First-principles data

compound	symmetry	case	theory	remark	result	measured
ordered NaTa0.5Nb0.5O3	R-3, No. 148	neutral antisite Na on the Nb sublattice, 40-atom simulation cell	DFT (PBEsol)	-	computed widest gap near the Fermi level 1.991 eV; computed gap between filled and empty levels 0.000 eV	-
ordered GaAs0.75P0.25	P-43m, No. 215	Sb incorporated on the P sublattice, 1/4 substitution	DFT (PBE)	doubtful: it includes the strain energy of another functional's geometry	substitution energy 0.57 eV	-
ordered AlP0.75As0.25	P-4m2, No. 115	neutral vacant P site (site 2 of 2), +1.5% biaxial (001) strain, 32-atom supercell, elemental reference states	PET-OMat-S (machine-learned potential)	-	formation energy 3.88 eV	-
HfZrO4	Cmmm	(010) surface, 13.8 Å film	HSE06@PBE	-	ionization energy 8.60 eV	-
CdZnTe2	R3m	neutral Cd vacancy, 28-atom cell	DFT (PBE)	doubtful: the moment doesn't fit the electron count, so bands are partly filled on this k-mesh	net spin moment of the cell 0.742 μB; largest spin moment on one atom 0.075 μB	-
nickel monoaluminide(10-10)	R-3m, No. 166	thickness t = 4.7 Å	DFT (PBEsol)	-	mean distance to the nearest neighbour 2.381 Å; distance between the film's outermost nuclei 3.960 Å; shortest distance between two atoms 2.353 Å	-
ordered ScIn0.5Ga0.5O3	R3, No. 146	-	rVV10	-	volume 11.9 Å³/atom	-
3R-tantalum disulphide	-	-	WC	doubtful: it includes the strain energy of another functional's geometry	formation energy -1.18 eV/atom	TaS2 (phase not stated): formation enthalpy = -1.223 eV/atom (298.15 K)
GaAlAsSb	Pm	-	r2SCAN meta-GGA	-	transverse speed of sound in a polycrystal 2.839 km/s; elastic Debye temperature 316.5 K	-
ordered Hf0.5Zr0.5H2	Imma, No. 74	neutral vacant H site (next to 6 H, 3 Hf and 1 Zr), 24-atom supercell, elemental reference states	DFT-LDA	doubtful: it includes the strain energy of another functional's geometry	formation energy 1.28 eV	-
SiGe	P1	neutral Si vacancy (site 3 of 6), 24-atom cell	DFT (PBE)	doubtful: the cell, or its vacuum, may be too small for this result	mean outward shift of the defect site's first shell of neighbours 0.216 Å; largest shift of a host atom 0.875 Å	-
W3Ge2Si4	C2/m	-	DFT-LDA	-	density of states within about 0.2 eV of the Fermi level 0.120 states/eV per atom	-